1. F-covered TiN(111) with all sites of the next N plane occupied by F, HfCl4 adsorbed, 0.93 nm² surface unit cell, gas-phase pressure of 10 Pa: transition-state theory on optB88-vdW//r2SCAN+rVV10 (remark: not checked against measurements) log10 of the fractional coverage of physisorbed or chemisorbed intact molecules in equilibrium with the gas at 250 °C, not counting reactions -8.1
2. bare (110) face of tungsten, tetrakis(dimethylamido)hafnium adsorbed on a full inhibitor layer of butyl(dimethylamino)dimethylsilane (bound by SiMe2(nBu)(NMe2) → SiC8H20N* + ½ H2; 2.0 per nm²), 1.48 nm² surface unit cell, gas-phase pressure of 10 Pa: transition-state theory on r2SCAN+rVV10 (remark: not checked against measurements; with estimated vibrations) log10 of the fractional coverage of physisorbed or chemisorbed intact molecules in equilibrium with the gas at 250 °C, not counting reactions -7.3
3. bare (110) face of molybdenum, bis(ethylcyclopentadienyl)ruthenium adsorbed on a full inhibitor layer of butanal (bound by butanal → C4H7O* + ½ H2; 5.9 per nm²), 1.54 nm² surface unit cell, gas-phase pressure of 10 Pa: transition-state theory on r2SCAN+rVV10 (remark: not checked against measurements; with estimated vibrations) log10 of the fractional coverage of physisorbed or chemisorbed intact molecules in equilibrium with the gas at 250 °C, not counting reactions -9.3
4. a-Si3N4 slab terminated by NH2 (4.3 nm⁻²) and NH (4.3 nm⁻²), bis(cyclopentadienyl)dimethylhafnium adsorbed on a full inhibitor layer of acetylacetone (enol) (bound by Hacac + NH2* → C5H7O2* + NH3; 3.4 per nm²), 1.16 nm² surface unit cell, gas-phase pressure of 10 Pa: transition-state theory on optB88-vdW//r2SCAN+rVV10 (remark: not checked against measurements; one patch of a glass that a learned potential made; the slab has a lower form; with estimated vibrations) log10 of the fractional coverage of physisorbed or chemisorbed intact molecules in equilibrium with the gas at 250 °C, not counting reactions -5.9
5. bare Cu(111), MoCl5 adsorbed on a full inhibitor layer of butylphosphonic acid (bound by BuPO3H2 → PC4H10O3* + ½ H2; 5.4 per nm²), 1.48 nm² cell, gas at 10 Pa: transition-state theory on optB88-vdW//r2SCAN+rVV10 (remark: not checked against measurements; the adsorbed precursor is ionized, so this holds only at about one per cell; with estimated vibrations) log10 of the fractional coverage of physisorbed or chemisorbed intact molecules in equilibrium with the gas at 400 °C, not counting reactions -6.6
6. a-HfO2 (6.7 OH/nm²), HfI4 adsorbed on a full inhibitor layer of acetylacetone (enol) (bound by Hacac + OH* → C5H7O2* + H2O; 3.3 per nm²), 1.19 nm² surface unit cell, gas-phase pressure of 10 Pa: transition-state theory on r2SCAN+rVV10 (remark: not checked against measurements; one patch of a glass that a learned potential made; the adsorbed precursor has a lower state, perhaps behind a barrier; with estimated vibrations) log10 of the fractional coverage of physisorbed or chemisorbed intact molecules in equilibrium with the gas at 250 °C, not counting reactions -9.5
7. bare (0001) face of ruthenium, (2,4-dimethylpentadienyl)(ethylcyclopentadienyl)ruthenium adsorbed on a full inhibitor layer of bis(dimethylamino)dimethylsilane (bound by SiMe2(NMe2)2 → SiC6H17N2* + ½ H2; 1.9 per nm²), less one molecule per cell,, 1.57 nm² surface unit cell, gas-phase pressure of 10 Pa: transition-state theory on rev-vdW-DF2//r2SCAN+rVV10 (remark: not checked against measurements; with estimated vibrations) log10 of the fractional coverage of physisorbed or chemisorbed intact molecules in equilibrium with the gas at 250 °C, not counting reactions -5.4
8. a-SiO2 (4.1 OH/nm²), (dimethylamino)dimethyl(3,3,3-trifluoropropyl)silane adsorbed, 1.45 nm² surface unit cell, gas-phase pressure of 10 Pa: transition-state theory on rev-vdW-DF2//r2SCAN+rVV10 (remark: not checked against measurements; one patch of a glass that a learned potential made; the slab has a lower form) log10 of the fractional coverage of physisorbed or chemisorbed intact molecules in equilibrium with the gas at 250 °C, not counting reactions -5.3
9. a-Al2O3 (7.2 OH/nm²), pyridine adsorbed, 1.11 nm² surface unit cell, gas-phase pressure of 10 Pa: transition-state theory on HSE06-D3(BJ)//r2SCAN+rVV10 (remark: not checked against measurements; includes a surface proton's move; one patch of a glass that a learned potential made; the slab has a lower form) log10 of the fractional coverage of physisorbed or chemisorbed intact molecules in equilibrium with the gas at 250 °C, not counting reactions -0.3
10. Cu2O(100) with 5.6 bridging OH per nm² (a model of copper's native oxide), tetrakis(dimethylamido)hafnium adsorbed on a full inhibitor layer of ethanol (bound by EtOH + OH* → C2H5O* + H2O; 5.6 per nm²), less one molecule per cell,, 1.43 nm² cell, gas at 10 Pa: transition-state theory on HSE06-D3(BJ)//r2SCAN+rVV10 (remark: not checked against measurements; with estimated vibrations) log10 of the fractional coverage of physisorbed or chemisorbed intact molecules in equilibrium with the gas at 250 °C, not counting reactions -9.1
11. a-TiO2 (4.1 OH/nm²), MoCl5 adsorbed on a full inhibitor layer of acetic acid (bound by AcOH + OH* → C2H3O2* + H2O; 4.1 per nm²), 1.46 nm² surface unit cell, gas-phase pressure of 10 Pa: transition-state theory on HSE06-D3(BJ)//r2SCAN+rVV10 (remark: not checked against measurements; one patch of a glass that a learned potential made; with estimated vibrations) log10 of the fractional coverage of physisorbed or chemisorbed intact molecules in equilibrium with the gas at 400 °C, not counting reactions -6.7
12. a-Ta2O5 (4.7 OH/nm²), MoO2Cl2 adsorbed on a full inhibitor layer of butanethiol (bound by BuSH + OH* → C4H9S* + H2O; 3.1 per nm²), less one molecule per cell,, 1.27 nm² surface unit cell, gas-phase pressure of 10 Pa: transition-state theory on rev-vdW-DF2//r2SCAN+rVV10 (remark: not checked against measurements; one patch of a glass that a learned potential made; the slab has a lower form; with estimated vibrations) log10 of the fractional coverage of physisorbed or chemisorbed intact molecules in equilibrium with the gas at 400 °C, not counting reactions -8.0
13. amorphous WO3 with 4.1 OH/nm² (model of the native oxide on W), butylphosphonic acid adsorbed, 1.46 nm² surface unit cell, gas-phase pressure of 10 Pa: transition-state theory on HSE06-D3(BJ)//r2SCAN+rVV10 (remark: not checked against measurements; one patch of a glass that a learned potential made) log10 of the fractional coverage of physisorbed or chemisorbed intact molecules in equilibrium with the gas at 250 °C, not counting reactions -0.3